hybrid DFT (HSE06) gives Ba2HfO4 (I4/mmm) a calculated minimum direct band gap of 5.05 eV, a calculated fundamental gap including spin–orbit effects of 4.85 eV and a calculated min. direct gap (incl. SOC) of 4.98 eV. DFT (r2SCAN) gives ScZrFe10 (Pmmm) a g(E_F) of 0.52 per eV per atom. r2SCAN+U predicts that ScU3O10 (#2) has a single-crystal elastic constant C24 of 19.0 GPa, a single-crystal elastic constant C25 of -6.7 GPa, a single-crystal elastic constant C26 of -39.5 GPa, a single-crystal elastic constant C34 of 25.2 GPa, a single-crystal elastic constant C35 of 40.4 GPa and a single-crystal elastic constant C36 of -30.0 GPa. r2SCAN+rVV10 gives SrAu3Sb2 (#2) a g(E_F) of 0.16 per eV per atom. DFT (r2SCAN) predicts that Ca2Ag7 (#63) has an average volume of calcium atoms by Bader partitioning of 14.5 Å³ and an average volume of silver atoms by Bader partitioning of 22.2 Å³. DFT (r2SCAN) predicts that Mo2MnSnN (#123) has a magnetization M of 0.37 μ_B/atom. r2SCAN+U predicts that Mg4Mn5Te3O18 (#15) has a calculated band gap of 1.69 eV. r2SCAN+U gives MgCoGaO4 (P4122) a conduction-band effective mass of 1.60 m_0.